When a neutral V$_{\mathrm{Y}}$ center in Cu$_4$YP$_2$ in P4$_2$/mnm (28-atom cell) is calculated with LDA, the DOS within ~0.4 eV of E$_F$ is 0.249 states/eV per atom.
When a Hf$_{\mathrm{Zr}}$ center in face-centered cubic zirconium (1 in 27) is calculated with r²SCAN, the DOS within ~0.4 eV of E$_F$ is 1.397 states/eV per atom.
When a Ca$_{\mathrm{Bi}}$ center (site 2 of 2) in Bi$_3$Se$_4$ in R$\bar{3}$m (1 in 12) is calculated with HSE06+D3(BJ), the DOS within ~0.4 eV of E$_F$ is 0.270 states/eV per atom.
We ran HISS on InPt$_4$Pd$_4$ in I4/mmm and found that its DOS within ~0.4 eV of E$_F$ is 0.574 states/eV per atom and its Pt$_8$In–Pd$_8$In mixing energy (I4/mmm endmembers as reference) is -25.94 meV atom⁻¹.
When a Zr$_{\mathrm{Pd}}$ center in NiAs-type palladium monotelluride (1 in 16) is calculated with GGA-PBEsol, the DOS within ~0.4 eV of E$_F$ is 0.547 states/eV per atom.
When MgMo2Si2 in P4/mbm is calculated with GGA-PBEsol, the DOS within ~0.4 eV of E$_F$ is 0.262 states/eV per atom.
When a neutral Si$_{\mathrm{Ti}}$ center (next to 3 Ni, 7 Si and 2 Ti) in Ni$_3$Ti$_3$HfSi$_5$ in Pm (24-atom cell) is calculated with GGA-PBEsol (remark: doubtful: a label or description may not fit the structure that was computed), the DOS within ~0.4 eV of E$_F$ is 0.582 states/eV per atom.
We ran r²SCAN on ordered PuAs$_{0.75}$P$_{0.25}$ in Pm$\bar{3}$m and found that its DOS within ~0.4 eV of E$_F$ is 1.260 states/eV per atom, its DOS spin polarization near E$_F$ is 97.59 %, its maximum site-projected spin moment is 4.794 Bohr magnetons and its PuAs–PuP mixing energy (Fm$\bar{3}$m endmembers as reference) is -18.79 meV atom⁻¹.